Simulation summary

At the DD-PBE0 level, O interstitial in amorphous In-Ga-O (In:Ga = 1:2) (at a site where it rests at charge 0 as a peroxide ion, with O bonded to Ga at 1.91 Å, Ga at 1.94 Å, and O bonded to Ga at 1.99 Å, Ga at 2.03 Å, Fermi level at the conduction band minimum, against ½O2) (remark: a learned potential made the glass; not checked against measurements, and a related check on crystals missed; one site in one model) shows a formation energy (charge 0) of 1.05 eV and a formation energy (charge -2) of -1.82 eV. According to r²SCAN+rVV10//rev-vdW-DF2, NiI adsorbate on Ni-terminated δ-Ni2Si(100) (lattice axes b < a < c) (remark: the same calculation in rev-vdW-DF2 missed its lab check) has a formation energy (against Ni(s), HI(g) and H2(g)) of -2.23 eV. According to RPBE//rev-vdW-DF2, CH3C(CH)NC/NiSi(111) with mixed Ni/Si termination (remark: the same calculation in rev-vdW-DF2 missed its lab check; the surface itself rearranges) has a formation energy (against CH4(g), NH3(g) and H2(g)) of 6.39 eV. At the rev-vdW-DF2 level, MoCl adsorbed on Mo(321) precovered with 16.2 Si per nm² (1.11 nm² cell) (remark: this method missed its lab check on clean surfaces) shows a formation energy (against Mo(s), HCl(g) and H2(g)) of -1.24 eV. At the rev-vdW-DF2 level, SiI2N(CH3)2 adsorbed on Si-terminated TaSi2(10-12) (remark: this method missed its lab check) shows a formation energy (against CH4(g), NH3(g), SiH4(g), HI(g) and H2(g)) of -1.77 eV. According to rev-vdW-DF2, cyclo[C(CH3)(SiI)CHCHCHCH] adsorbed on Si-terminated ZrSi2(021) (axes c < a < b) (remark: this method missed its lab check) has a formation energy (against CH4(g), SiH4(g), HI(g) and H2(g)) of 4.37 eV. At the optB88-vdW//rev-vdW-DF2 level, Mo(N(CH3)2)2 adsorbed on Si-terminated tetragonal MoSi2(112) precovered with 14.5 Si per nm² (1.65 nm² cell) (remark: the same calculation in rev-vdW-DF2 missed its lab check on clean surfaces; the surface itself rearranges; the search may have missed a lower arrangement of the layer) shows a formation energy (against Mo(s), CH4(g), NH3(g) and H2(g)) of 2.67 eV. At the HISS level, F on O's site in amorphous Ga-Zn oxide (Ga:Zn = 1:2) (at an O site originally bonded to Zn at 1.95 Å, Zn at 1.97 Å, Zn at 2.00 Å, Zn at 2.02 Å, Fermi level at the conduction band minimum, against ½F2 and ½O2) (remark: a learned potential made the glass; not checked against measurements; one site in one model; includes a lasting rearrangement of the glass) shows a formation energy (charge -1) of 0.71 eV. At the HISS level, a single Cl-for-O substitution in an amorphous oxide with cation composition In:Ga:Zn = 1:3:2 (at an O site originally bonded to Ga at 1.82 Å, Zn at 1.99 Å, Zn at 2.00 Å, Zn at 2.02 Å, Fermi level at the conduction band minimum, against ½Cl2 and ½O2) (remark: a learned potential made the glass; not checked against measurements; one site in one model; includes a lasting rearrangement of the glass) shows a formation energy (charge -1) of 3.06 eV. According to optB88-vdW//rev-vdW-DF2, CH3CH2C(O)CCHCHC adsorbed on Co(0001) (remark: the same calculation in rev-vdW-DF2 missed its lab check) has a formation energy (against CH4(g), H2O(g) and H2(g)) of 6.70 eV. At the HSE06 (relaxed in HSE06) level, the self-trapped-hole peroxide state (q = +2) in a-In-Ga-Zn-O with In:Ga:Zn = 10:1:1 (on atoms within a few Å of an O site at the top of the valence band, originally bonded to Ga at 1.89 Å, In at 2.10 Å, In at 2.25 Å, In at 2.38 Å, Fermi level at the conduction band minimum, against the perfect film) (remark: a learned potential made the glass; not checked against measurements, and a related check on crystals missed; one site in one model; includes a lasting rearrangement of the glass) shows a formation energy (charge +2) of 2.45 eV. At the r²SCAN+rVV10//rev-vdW-DF2 level, CHCHC adsorbed on Ni(111) (remark: the same calculation in rev-vdW-DF2 missed its lab check) shows a formation energy (against CH4(g) and H2(g)) of 4.09 eV.